Computed values

compound  space group  theory  conduction-band effective mass [m0]
Ba3SrSn4O12  Pmmm  r²SCAN  0.21
NiV2O6  C2/m  r2SCAN+U  5.00